Simulation summary

According to r²SCAN, Ca$_3$Al$_2$Ge$_2$ (#71) has a mean Bader basin volume (Ca) of 15.6 Å³, a mean Bader basin volume (Al) of 18.5 Å³ and a mean Bader basin volume (Ge) of 42.7 Å³.
At the r²SCAN level, Yb$_2$Ge (#62) shows a mean Bader basin volume (Yb) of 19.7 Å³ and a mean Bader basin volume (Ge) of 37.8 Å³.
According to r²SCAN, Hf2ZrNiPd3As4 (Pm) has a mean Bader basin volume (Hf) of 13.7 Å³, a mean Bader basin volume (Zr) of 13.9 Å³, a mean Bader basin volume (Ni) of 13.5 Å³, a mean Bader basin volume (Pd) of 18.3 Å³ and a mean Bader basin volume (As) of 20.9 Å³.
At the r²SCAN level, Pd$_2$Sn$_4$Sb (#166) shows a mean Bader basin volume (Pd) of 20.9 Å³, a mean Bader basin volume (Sn) of 24.1 Å³ and a mean Bader basin volume (Sb) of 30.5 Å³.
At the r2SCAN+rVV10 level, Tl3BiI4Br2 (C2) shows a mean Bader basin volume (Tl) of 33.3 Å³, a mean Bader basin volume (Bi) of 23.9 Å³, a mean Bader basin volume (I) of 50.3 Å³ and a mean Bader basin volume (Br) of 40.0 Å³.
According to r²SCAN, Ti8C3N3S2 (P-3m1) has a mean Bader basin volume (Ti) of 8.2 Å³, a mean Bader basin volume (C) of 12.8 Å³, a mean Bader basin volume (N) of 11.8 Å³ and a mean Bader basin volume (S) of 18.2 Å³.
According to r²SCAN, NiIr$_2$Zn$_3$ (#65) has a mean Bader basin volume (Ni) of 12.0 Å³, a mean Bader basin volume (Ir) of 17.8 Å³ and a mean Bader basin volume (Zn) of 10.1 Å³.
At the r2SCAN+rVV10 level, KAgZnBr$_4$ (#11) shows a mean Bader basin volume (K) of 22.2 Å³, a mean Bader basin volume (Ag) of 21.3 Å³, a mean Bader basin volume (Zn) of 12.9 Å³ and a mean Bader basin volume (Br) of 36.3 Å³.